Computed values

* Na₂ZrTeO₆ (No. 148): DFT (LDA) (remark: doubtful: it includes the strain energy of another functional's geometry) formation energy -2.4 eV atom⁻¹
* AlBNP (No. 12): r2SCAN+rVV10 formation energy -0.8 eV atom⁻¹